{"formula": "Mg4Hf2Ti2P3N5", "sg": "P1", "xc": "r2SCAN", "remark": "doubtful: the cell and its end members may not have kept one structure", "enthalpy of mixing ΔH_mix from the P1̄ end members Mg₂HfTiN₄ and Mg₂HfTiP₄ [meV/atom]": 260.9}